Simulation summary

With r2SCAN, we obtain for ordered Cd0.25Mg0.75O (P3m1) a calculated energy gap of 1.6 eV.